Computed values

PBEsol gives HgCd₂BeMg₂Se₆ (space group Pm, #6) a harmonic average of the effective mass of holes over crystal directions of 0.277 m0. r2SCAN+D3(BJ) predicts that BiSbSeTe₂ (space group R3m, #160) has a harmonic average of the effective mass of holes over crystal directions of 0.229 m0, a Hill shear modulus of 20.31 GPa, a polycrystalline Young's modulus (Hill) of 50.30 GPa, a C11 of 79.22 GPa and a C12 of 20.65 GPa. LDA predicts that LiYBaS₃ (space group P2₁/m, #11) has a harmonic average of the effective mass of holes over crystal directions of 0.976 m0. AM05 gives ordered PbZnS₁.₅Te₀.₅ (space group Amm2, #38) a harmonic average of the effective mass of holes over crystal directions of 0.547 m0. SG4 gives BiCaCs (space group P4/nmm, #129) (at a pressure of 3 GPa) (remark: doubtful) a harmonic average of the effective mass of holes over crystal directions of 1.200 m0. mTASK predicts that C₁₈H₁₈Br₂N₂O₂ (space group P1̄, #2) has a harmonic average of the effective mass of holes over crystal directions of 4.626 m0. r²SCAN gives Lu₂Ge₂O₅ (space group P3̄m1, #164) a harmonic average of the effective mass of holes over crystal directions of 1.552 m0 and a 50th-percentile optical transition energy of 5.341 eV. SCAN predicts that ordered Ba₀.₈Ca₀.₂Te (space group R3̄m, #166) has a harmonic average of the effective mass of holes over crystal directions of 0.500 m0. r²SCAN gives In3Al4P4As3 (space group R3m) (at 6 GPa) a harmonic average of the effective mass of holes over crystal directions of 0.291 m0. rVV10 predicts that C₁₀H₂₀MgO₁₂ (space group P1̄, #2) (at a pressure of 1.5 GPa) (remark: doubtful) has a harmonic average of the effective mass of holes over crystal directions of 3.800 m0. r2SCAN+D3(BJ) gives C₃₂H₂₂CuN₈O₄S₄ (space group P1, #1) (at a pressure of 2 GPa) (remark: doubtful) a harmonic average of the effective mass of holes over crystal directions of 2.521 m0. r²SCAN gives Li4Ta3NbO12 (space group Im-3m) (remark: doubtful) a harmonic average of the effective mass of holes over crystal directions of 1.610 m0. mTASK predicts that CdNa₂Br₄ (space group Cmmm, #65) (-2.25% [001] uniaxial strain, lateral dimensions fixed) (remark: doubtful) has a harmonic average of the effective mass of holes over crystal directions of 1.716 m0. WC predicts that AlLiO₂ (space group P6₃/mmc, #194) has a harmonic average of the effective mass of holes over crystal directions of 1.170 m0. HLE16 predicts that Bi₂PdRuHf₂ (space group I4̄2d, #122) (remark: doubtful: the gap is so narrow that the bands may be inverted) has a harmonic average of the effective mass of holes over crystal directions of 0.175 m0. TASK gives ZrTiO4 (space group P-421m) (-1% uniaxial strain along [001]) a harmonic average of the effective mass of holes over crystal directions of 3.017 m0. optB88-vdW predicts that C8H10N2 (space group P21/c) (at 6 GPa) has a harmonic average of the effective mass of holes over crystal directions of 1.326 m0. r2SCAN+rVV10 predicts that C₄H₉N (space group P2₁/c, #14) (sheared by +2.25% between the [100] and [010] axes) (remark: doubtful: the cell may not be fully relaxed) has a harmonic average of the effective mass of holes over crystal directions of 2.971 m0. Experiment gives MoSe2 (phase not stated) a hole mass of 0.67 m_e (monolayer, spin-resolved, lighter of two spin-split valence bands). GFN1-xTB (tight binding) gives MoSe₂ (space group P6̄m2, #187) (at a pressure of 1.5 GPa) (remark: doubtful: it relaxed to a cell whose proportions differ from the given one's by over 8%) a harmonic average of the effective mass of holes over crystal directions of 1.901 m0. PBEsol gives a nanosheet of Ga₂InTeSe₂ (uniaxial strain εyy = +1%, y in-plane and ⊥ shortest lattice vector) a harmonic average of the effective mass of holes over crystal directions of 0.223 m0, an elastic strain energy of 0.505 meV per atom and a 2D uniaxial stress σ (positive in tension) of 0.558 N/m. LDA predicts that PtCs₂F₆ (space group Fm3̄m, #225) (remark: doubtful) has a harmonic average of the effective mass of holes over crystal directions of 6.615 m0. r2SCAN+D3(BJ) gives PtHfS₄ (space group C2/m, #12) a harmonic average of the effective mass of holes over crystal directions of 1.016 m0. r²SCAN predicts that AlAgMgSe₃ (space group Cm, #8) has a harmonic average of the effective mass of holes over crystal directions of 0.963 m0, a Hill shear modulus of 16.91 GPa, a polycrystalline Young's modulus (Hill) of 46.00 GPa, a Poisson's ratio (Hill) of 0.360 and a longitudinal wave speed cL in a polycrystal of 4.217 km s⁻¹. r²SCAN gives Pb2HgSnS4 (space group R-3m) a harmonic average of the effective mass of holes over crystal directions of 0.526 m0. v2-sregTM gives SOBr₂ (space group P2₁/m, #11) (remark: doubtful) a harmonic average of the effective mass of holes over crystal directions of 4.078 m0. LDA gives C₆H₆N₂O₂Te (space group P1̄, #2) a harmonic average of the effective mass of holes over crystal directions of 2.302 m0. r2SCAN+D3(BJ) predicts that SO2 (space group Aea2) (-2% uniaxial strain along [010]) has a harmonic average of the effective mass of holes over crystal directions of 1.802 m0, an elastic strain energy of 0.603 meV per atom and an axial stress under uniaxial loading (tensile positive) of -0.378 GPa. r2SCAN+rVV10 predicts that ordered Hf₀.₂₅Zr₀.₇₅O₂ (space group P1, #1) has a harmonic average of the effective mass of holes over crystal directions of 1.902 m0. PBEsol gives In₂MgSiN₄ (space group I4̄2m, #121) (+2.4% biaxial (001) strain at constant perpendicular cell length) a harmonic average of the effective mass of holes over crystal directions of 0.890 m0, an elastic strain energy of 14.53 meV per atom and a mean in-plane stress (negative in compression) of 7.342 GPa. r²SCAN gives TlSrO₆Br (space group P312, #149) (remark: doubtful: two programs disagree under PBEsol) a harmonic average of the effective mass of holes over crystal directions of 6.120 m0. r2SCAN+D3(BJ) gives La₂S₂Se (space group R3̄m, #166) a harmonic average of the effective mass of holes over crystal directions of 1.063 m0, a Hill shear modulus of 11.23 GPa, a polycrystalline Young's modulus (Hill) of 29.77 GPa, a C11 of 84.01 GPa and a C12 of 31.12 GPa. GFN1-xTB (tight binding) gives h-BN (space group P6₃/mmc, #194) (-4.5% biaxial (0001) strain at constant perpendicular cell length) (remark: doubtful) a harmonic average of the effective mass of holes over crystal directions of 1.141 m0.